DFT results

formula & space group & case & theory & magnetic moment per atom [Bohr magnetons per atom] & experiment \\
\hline
MnFe2Si & Fm-3m & -0.75% uniaxial strain along [001] & r²SCAN & 0.75 & unstrained MnFe2Si (L2_1, Fm-3m): saturation moment per atom 0.583 μB \\